Simulation summary

Crystal, System, Functional, Remark, Result
melt-quenched amorphous InGaZnO4 (quench rate 3 K/ps), "O atom (neighbours Ga at 1.90 Å (which has 4 O), In at 2.18 Å (5 O), In at 2.27 Å (6 O), In at 2.27 Å (5 O)), quenched sample no. 3, free of defects, convolved with a 1 eV broadening function, energies calibrated on the observed peak of ZnO", r2SCAN with half a core hole, such values missed their lab check; a learned potential made the glass, "X-ray absorption onset E_onset at the O K edge (0.25 Mb criterion) 532.11 eV; center of gravity of the O K-edge absorption from 528 to 548 eV 538.69 eV; X-ray absorption peak energy Ep (O K edge, 1st of 3 peaks) 534.6 eV; O K-edge NEXAFS peak energy (2nd peak out of 3) 538.6 eV; oxygen K-edge NEXAFS peak position (3rd peak out of 3) 547.3 eV"
a-GaZnO (Ga:Zn = 1:1), "random O atom, no defects", r2SCAN with half a core hole, such values missed their lab check; a learned potential made the glass, "mean of 64 site-resolved O K-edge NEXAFS onsets (threshold of 0.25 Mb, spectra broadened by 1 eV and calibrated to the experimental peak of ZnO) 532.49 eV; O K-edge XANES onset energy (minimum across 64 sites, 0.25 Mb cross-section criterion, 1 eV broadening, energy scale aligned with the measured ZnO peak) 531.51 eV; O K-edge onset (σ = 0.25 Mb, 1 eV broadening, calibrated to expt. ZnO peak, max. of 64 sites) 533.23 eV; 1σ dispersion in the onset position of the oxygen K absorption edge over 64 sites 0.38 eV; O K-edge XANES onset at 0.25 Mb (mean of the 27 sites with 2 Ga and 1 Zn nearest neighbours, broadened by 1 eV, energy scale aligned to the measured ZnO peak) 532.62 eV; O K-edge XANES onset at 0.25 Mb (mean of the 5 sites with 2 Ga and 2 Zn nearest neighbours, broadened by 1 eV, energy scale aligned to the measured ZnO peak) 532.61 eV"
a-InZnO (In:Zn = 1:2), "O atom (neighbours Zn at 1.92 Å (which has 4 O), In at 2.08 Å (5 O), Zn at 2.14 Å (4 O), In at 2.20 Å (6 O)), quenched sample no. 2, free of defects, convolved with a 1 eV broadening function, energies calibrated on the observed peak of ZnO", LAK with a full core hole on r2SCAN geometries, such values missed their lab check; a learned potential made the glass, "X-ray absorption onset E_onset at the O K edge (0.25 Mb criterion) 531.52 eV; center of gravity of the O K-edge absorption from 528 to 548 eV 538.54 eV; X-ray absorption peak energy Ep (O K edge, 1st of 4 peaks) 533.7 eV; O K-edge NEXAFS peak energy (2nd peak out of 4) 536.1 eV; oxygen K-edge NEXAFS peak position (3rd peak out of 4) 538.7 eV; energy of the 4th of 4 peaks in the oxygen K-edge X-ray absorption spectrum 543.0 eV"
"In-Ga-Zn oxide (amorphous, 3:2:1 metal atomic ratio)", "O atom (of a hydroxyl; neighbours Ga at 1.99 Å (which has 5 O), In at 2.25 Å (6 O), In at 2.28 Å (6 O); H at 1.008 Å; 1.01 Å from the defect) at interstitial H (charge +1; as a hydroxyl; nearest metals In at 2.6 Å, In at 2.6 Å, Ga at 2.6 Å, Ga at 2.7 Å and In at 3.0 Å), broadening = 1 eV, energy calibrated to expt. ZnO peak", LAK with a full core hole on r2SCAN geometries, such values missed their lab check; a learned potential made the glass, "X-ray absorption onset E_onset at the O K edge (0.25 Mb criterion) 533.28 eV; center of gravity of the O K-edge absorption from 528 to 548 eV 539.60 eV; X-ray absorption peak energy Ep (O K edge, 1st of 2 peaks) 535.2 eV; O K-edge NEXAFS peak energy (2nd peak out of 2) 539.6 eV"
a-InZnO (In:Zn = 2:1), "O atom (neighbours In at 2.09 Å (which has 5 O), In at 2.12 Å (5 O), In at 2.13 Å (6 O)), quenched sample no. 1, free of defects, convolved with a 1 eV broadening function, energies calibrated on the observed peak of ZnO", r2SCAN with a full core hole, such values missed their lab check; a learned potential made the glass, "X-ray absorption onset E_onset at the O K edge (0.25 Mb criterion) 531.12 eV; center of gravity of the O K-edge absorption from 528 to 548 eV 538.21 eV; X-ray absorption peak energy Ep (O K edge, 1st of 2 peaks) 532.8 eV; O K-edge NEXAFS peak energy (2nd peak out of 2) 538.7 eV"